Formula  Symmetry  System  Theory  Remark  Highest optical phonon frequency at Γ [cm⁻¹]
RbSrH2F  P4/mmm  on the lattice of RbCaH2F  LDA  without LO-TO splitting  1527
Ba4SrO5  I4/m  +1.12% shear strain between [110] and [001]  r2SCAN+D4  without LO-TO splitting  311
ScGaRb2O4  P2/m, #10  -  MACE-MPA-0 (machine-learned potential)  without LO-TO splitting  511
Ge6SiO8  F-43m, #216  -  PBEsol  without LO-TO splitting  862
NiLi5  P-62m, #189  fixed Li5Pd cell  HSE06  without LO-TO splitting  415
Pb5SnTe6  C2/m  +1.5% biaxial strain in the (100) plane  GFN1-xTB (tight binding)  without LO-TO splitting  169
Pd3Zr  Pm-3m, #221  -  WC  without LO-TO splitting  201
LiB  P63/mmc  on the lattice of IrB  SOGGA  without LO-TO splitting  606
Mo3V5  Pmm2, #25  -  PBEsol  without LO-TO splitting  314
SiNH6F  R3m, #160  -  HSE06+D3  without LO-TO splitting  2955
iron monoboride  P-6m2, #187  biaxially strained by +2.25% in the (11-20) plane, cell otherwise fixed  r2SCAN  without LO-TO splitting  577
RuW3CN3  P-6m2  -  PBEsol  without LO-TO splitting  662